DFT results

glassy InGaZnO4, In atom (bonded to 6 O; 3.52 Å from the defect) at an O vacancy (charge +2; the missing O was bonded to 2 In, 1 Ga and 1 Zn; nearest metals Ga at 2.2 Å, Zn at 2.4 Å, In at 2.4 Å, In at 3.0 Å and Zn at 3.4 Å); HSE06 on r²SCAN geometries (remark: such values missed their lab check, which had only other elements; a learned potential made the glass); C_Q(¹¹⁵In): -155 MHz